Computed values

Th₂Ni₁₇ intermetallic [P6₃/mmc] | r2SCAN | states at Fermi level with spin-orbit coupling: 1.11 per eV per atom
LuAlSi [Cmcm] | r2SCAN | quadrupole coupling size (Al): 5.84 MHz | highest NQR line (Al): 1.71 MHz | field gradient Vzz (Si): 1.76 ×10²¹ V/m² | field gradient's asymmetry (Si): 0.98